First-principles data

Within r²SCAN+rVV10, InSeO3Cl [Pbca] is found to have a mean force-constant self-term for In of 228 N/m, a mean force-constant self-term for Se of 531 N/m, a mean force-constant self-term for Cl of 80 N/m and a mean force-constant self-term for O of 231 N/m.
Ba3YScS6 [R-3c] was studied in r²SCAN+rVV10, where its mean force-constant self-term for Ba equals 73 N/m, its mean force-constant self-term for Y equals 145 N/m, its mean force-constant self-term for Sc equals 149 N/m and its mean force-constant self-term for S equals 94 N/m.